Co$_2$MoSi [No. 225] (in the CrCo$_2$Si lattice) was studied in DFT (PBEsol), where its calculated electronic band gap equals 0.00 eV.

Within DFT (PBEsol), AlB$_2$GaN$_4$ [No. 38] (+2% axial strain in the [001] direction) is found to have an a of 2.790 Å, a b-axis length of 5.573 Å, a lattice parameter c of 8.520 Å, a mass density of 4.371 g cm⁻³, an average nearest-neighbor distance of 1.697 Å and a shortest Al nearest-neighbour distance of 1.862 Å.

Within MACE-MPA-0 (machine-learned potential), Mg4S3Te [P3m1] (remark: without LO-TO splitting) is found to have a top zone-centre optical mode of 367 1/cm.

C$_5$VW$_4$ [No. 187] was studied in MACE-MPA-0 (machine-learned potential), where its lowest zone-centre optic mode frequency (negative when imaginary) equals 79.60 1/cm.

Within r2SCAN meta-GGA, Ge$_2$S$_5$Sb$_2$ [No. 8] (under biaxial strain of +1% in the (001) plane) is found to have an energy difference ΔE with respect to the unstrained lattice of 1.217 meV/atom and a mean in-plane stress (negative in compression) of 0.888 GPa.

In$_3$PSb$_2$ [No. 139] was studied in DFT-LDA, where its electronic density of states near the Fermi level (within about 0.2 eV) equals 0.621 states/eV per atom.

Within HSE06 hybrid DFT, MgO$_8$SiTa$_2$ [No. 3] is found to have a calculated minimum direct energy gap of 5.265 eV.

Within DFT (PBEsol), a 2D slab of CrPSe$_4$ (under an in-plane biaxial strain of +6%) is found to have a CBM depth below vacuum of 5.27 eV.

Within PBE+D3(BJ), MoS$_4$Ta [No. 187] (in the MoReS$_4$ lattice) is found to have an electronic density of states near the Fermi level (within about 0.2 eV) of 0.394 states/eV per atom.

A 2D slab of S$_4$SnZr was studied in RPBE, where its calculated electronic band gap equals 0.28 eV.

antiperovskite CGaMn$_3$ [No. 221] was studied in PET-OMat-S (machine-learned potential), where its polycrystalline longitudinal sound velocity equals 5.966 km s⁻¹, its v$_t$ (polycrystal) equals 3.322 km s⁻¹ and its Debye characteristic temperature from elastic data equals 495.3 K.

Within DFT (PBE), Ni2In-type Cu$_2$In is found to have an electronic density of states near the Fermi level (within about 0.2 eV) of 0.199 states/eV per atom.